Formula  Symmetry  Case  Method  Result
tetragonal Pt6 Th1 Y1  P4/mmm, No. 123  -  r2SCAN meta-GGA  plasma frequency 4.06 eV; rms Fermi velocity 5.51 ×10⁵ m/s; resistivity times mean free path 20.5 ×10⁻¹⁶ Ω m²; lowest plasma frequency 3.47 eV; highest plasma frequency 4.32 eV; resistivity times mean free path along best axis 19.1 ×10⁻¹⁶ Ω m²
orthorhombic Mg1 Ru1 Si2  Cmcm, No. 63  -  r2SCAN meta-GGA  states at the Fermi level per eV per atom of its element (Ru 4d) 0.35; states at the Fermi level per eV per atom of its element (Si 3p) 0.087
hexagonal Cu1 Ir2 Mg3 Y3  P$\bar{6}$2m, No. 189  -  r2SCAN meta-GGA  interband ε2 (0.5 eV) 88; interband ε2 (0.75 eV) 50; interband ε2 (1 eV) 42; interband ε2 (1.25 eV) 37; interband ε2 (1.5 eV) 24; interband ε2 (2 eV) 18
rhombohedral Ag1 Ni3 Sb8  R$\bar{3}$, No. 148  -  r2SCAN meta-GGA  plasma frequency 3.14 eV; rms Fermi velocity 4.96 ×10⁵ m/s; resistivity times mean free path 25.8 ×10⁻¹⁶ Ω m²; lowest plasma frequency 3.12 eV; highest plasma frequency 3.19 eV; resistivity times mean free path along best axis 24.9 ×10⁻¹⁶ Ω m²
cubic As1 Cu1 Pd2  Fm$\bar{3}$m, No. 225  -  r2SCAN meta-GGA  volume 14.4 Å³ per atom
cubic C1 Cl3 Gd3  I4$_1$32, No. 214  155Gd Mössbauer spectrum  r2SCAN meta-GGA  isomer shift against a source in SmPd3 (Gd) 0.54 mm/s
Rb2CeUN4  P2/m  -  r2SCAN meta-GGA  electron density of states mass 3.7 m_e; effective density of conduction states at 300 K 1.8e+20 per cm³; distance to the next conduction band 0.19 eV; hole mass 1.2 m_e; hole density of states mass 1.8 m_e; effective density of valence states at 300 K 6.2e+19 per cm³
CaC2S2O6F6  R-3  -  r²SCAN+rVV10 shifted to the HSE06 gap  onset of direct absorption at 1 per μm 9.16 eV; theoretical onset above band gap 0.60 eV; onset of direct absorption at 10 per μm 9.33 eV; direct absorption at 589 nm 0.00 per μm; efficiency of an ideal solar cell 0.5 μm thick by direct absorption 0.0 %
monoclinic Cs3 Te6 U2 Y1  C2/m, No. 12  -  r²SCAN+rVV10  magnetisation 0.14 T
Y2PdPtGa4  Amm2  -  r2SCAN meta-GGA  colour CIELAB (L*) 77; colour CIELAB (a*) 2; colour CIELAB (b*) 4; colour CIELAB (C*) 4
orthorhombic C1 K3 Ni1 O7 P1  Pmmn, No. 59  -  HSE06 hybrid DFT  sizes of the largest moments within atomic spheres (Ni) 1.74 μB
cubic Au1 Co4 Hf1  F$\bar{4}$3m, No. 216  -  r2SCAN meta-GGA  mean Bader charge (Hf) 1.68 e; mean Bader charge (Co) -0.20 e; mean Bader charge (Au) -0.89 e
monoclinic Co13 Ga9  C2/m, No. 12  -  r2SCAN meta-GGA  electrons per atom (filled shells, Co 3d) 7.9; band centre from the Fermi level (filled shells, Co 3d) -2.24 eV; electrons per atom (filled shells, Ga 4s) 1.2; band centre from the Fermi level (filled shells, Ga 4s) -7.33 eV; electrons per atom (filled shells, Ga 4p) 2.4; band centre from the Fermi level (filled shells, Ga 4p) -4.09 eV
Rh5Ga6  Immm  -  r2SCAN meta-GGA  mean Bader basin volume (Rh) 16.9 Å³; mean Bader basin volume (Ga) 12.2 Å³
triclinic C$_7$H$_9$N$_2$NaO$_6$  P$\bar{1}$, No. 2  -  r²SCAN + SOC  valence spin splitting 0.00 meV; valence spin splitting coefficient α 0.00 eV Å; conduction spin splitting 0.00 meV; conduction spin splitting coefficient α 0.00 eV Å
Y3Mg3PtGe2  P-62m  -  r2SCAN meta-GGA  electrons per atom (filled shells, Y 4d) 2.2; band centre from the Fermi level (filled shells, Y 4d) -2.05 eV; electrons per atom (filled shells, Pt 5d) 9.2; band centre from the Fermi level (filled shells, Pt 5d) -3.31 eV; electrons per atom (filled shells, Ge 4s) 1.4; band centre from the Fermi level (filled shells, Ge 4s) -8.55 eV
BaRhAsF  P4/nmm  -  r2SCAN meta-GGA  site moments (Rh) 0.32 μB
trigonal As1 B1 O5 Sr1  P3$_1$21, No. 152  -  r2SCAN meta-GGA  electrons per atom (filled shells, O 2p) 5.0; band centre from the valence band top (filled shells, O 2p) -3.03 eV
monoclinic AcH(CN$_2$)  P2$_1$/m, No. 11  -  HSE06 hybrid DFT  theoretical band gap 4.56 eV
trigonal Cl6 Hg3 Se2 Zr1  P$\bar{3}$m1, No. 164  -  r²SCAN + SOC  valence spin splitting 0.00 meV; valence spin splitting coefficient α 0.00 eV Å; conduction spin splitting 0.00 meV; conduction spin splitting coefficient α 0.00 eV Å
tetragonal O12 Sc1 Sr4 V3  I4/mmm, No. 139  -  r²SCAN+U  shear modulus 109 GPa; Young's modulus 272 GPa; Poisson ratio 0.24; density 5.19 g/cm³; hydrostatic bulk modulus 177 GPa; universal anisotropy index 0.01
monoclinic B2 Ni2 Y1  C2/c, No. 15  -  r2SCAN meta-GGA  absorption of a small sphere in water (400 to 700 nm) 20 μm²/μm³; absorption of a small sphere in water (700 to 1350 nm) 6.1 μm²/μm³
tetragonal B4 Ru4 Sc1  I4$_1$/acd, No. 142  -  r2SCAN meta-GGA  bulk modulus 265 GPa
tetragonal Cu1 Mg1 Pd2  I4/mmm, No. 139  -  r2SCAN meta-GGA  reflectance (450 nm) 54 %; reflectance (550 nm) 60 %; reflectance (633 nm) 64 %; reflectance (650 nm) 65 %
tetragonal Ga2 Mo1 Ti5  P$\bar{4}$m2, No. 115  -  r2SCAN meta-GGA  formation energy -0.33 eV per atom
orthorhombic In1 Se6 Y3  Cmc2$_1$, No. 36  -  r²SCAN+rVV10  electron density of states mass 2.1 m_e; effective density of conduction states at 300 K 7.6e+19 per cm³; distance to the next conduction band 0.00 eV; hole mass 0.59 m_e; hole density of states mass 1.3 m_e; effective density of valence states at 300 K 3.8e+19 per cm³
CsRb2SrCl5  Immm  -  r²SCAN+rVV10  hole mass (along b) 0.90 m_e
tetragonal B2 Co1 Ru5 Ta2  P4/mbm, No. 127  -  r2SCAN meta-GGA  formation energy -0.44 eV per atom
hexagonal Pt3 Sc5  P6$_3$/mcm, No. 193  -  r2SCAN meta-GGA  mean Bader basin volume (Sc) 12.2 Å³; mean Bader basin volume (Pt) 30.9 Å³
trigonal Rh3 Zn1 Zr2  P$\bar{3}$m1, No. 164  -  r2SCAN meta-GGA  absorption of a small sphere in water (400 to 700 nm) 11 μm²/μm³; absorption of a small sphere in water (700 to 1350 nm) 6.6 μm²/μm³
trigonal Ca1 Fe1 O6 Te1  P$\bar{3}$1c, No. 163  -  r²SCAN+U  formation energy -1.82 eV per atom
monoclinic P3 Sr2  P2$_1$/c, No. 14  -  HSE06 hybrid DFT  theoretical least direct gap 1.77 eV; theoretical band gap with spin-orbit coupling 1.69 eV